Compound & Symmetry & System & Theory & Remark & Result \\
\hline
Ca$_4$AuAgN$_2$ & Amm2 & - & DFT-PBEsol & - & lowest Γ-point phonon frequency excluding acoustic modes (imaginary reported as negative) 47.74 cm⁻¹ \\
TlAuI6 & C2/m & (100) surface, 14.4 Å film & DFT-PBEsol & - & ionization energy 5.72 eV \\
La$_4$CoTe$_2$ (100) & I4/mmm & 4.8 Å thin film & r2SCAN+rVV10 & - & density of states within about 0.2 eV of the Fermi energy 1.146 states/eV per atom \\
Ti$_2$V$_3$W & R-3m & - & HSE12s & doubtful: it relaxed to a cell whose proportions differ from the given one's by over 8% & average volume per atom 15.1 Å^3/atom \\
tetragonal SrMoO$_4$ & - & vanadium substituting for strontium, 1 out of 8 & DFT-PBEsol & - & total spin magnetic moment of the cell 3 Bohr magnetons \\
Mg$_3$Rh$_3$Bi & R-3m & neutral bismuth-site vacancy (VBi), 28-atom supercell & OFR2 & - & density of states within about 0.4 eV of the Fermi energy 0.316 states/eV per atom \\
Zr2TiSn2Se10 & C2/m & neutral Se vacancy (next to 2 Ti and 1 Zr), 30-atom cell, from the pure elements & SCAN+rVV10 & doubtful: it includes the strain energy of another functional's geometry & formation energy 2.48 eV \\
Co$_3$CuAl$_4$ & P2/m & - & DFT-r2SCAN & - & density of states within about 0.4 eV of the Fermi energy 0.472 states/eV per atom \\
Sc$_5$Al$_3$ & I4/mmm & - & DFT-PBEsol & - & density of states within about 0.2 eV of the Fermi energy 1.047 states/eV per atom; G$_{VRH}$ 41.71 GPa; Hill Young's modulus E$_H$ 105.0 GPa; elastic stiffness constant C$_{11}$ 118.2 GPa; elastic stiffness constant C$_{12}$ 36.00 GPa; elastic stiffness constant C$_{13}$ 63.53 GPa \\
Na3TeH & Pm-3m & neutral Cu interstitial, 40-atom cell, from the pure elements & DFT-r2SCAN & doubtful & formation energy 3.15 eV \\
Pt5AlSi & P4/mmm & Zn substituting for Al, 1 in 4 & r2SCAN+SOC & doubtful & energy of substitution 1.55 eV \\
BaGdO$_3$ (10-10) & R-3c & 7.1 Å thin film & DFT-HSE06 & - & theoretical bandgap energy 1.53 eV \\
InGa$_2$TeSe$_2$ & Cm & - & vdW-DF-cx & doubtful: it includes the strain energy of another functional's geometry & formation enthalpy -0.45 eV atom⁻¹ \\
Au$_3$In$_3$BiSb$_2$ (11-20) & P3m1 & 9.3 Å thin film & DFT-PBEsol & - & nearest-neighbor distance averaged over all atoms 2.804 Å; film thickness t from the outermost nuclear positions 7.960 Å; shortest interatomic distance 2.738 Å \\
Ca$_2$Cu$_2$AsSb & P-6m2 & neutral copper-site vacancy (VCu) (next to 3 Sb), 24-site supercell, all Δμ = 0 relative to the elemental phases & optB88-vdW & doubtful: it includes the strain energy of another functional's geometry & formation energy -0.45 eV \\
NbMoSe3Te & Pmn21 & sheet, 1 layer & rVV10 & doubtful & electron work function 5.52 eV \\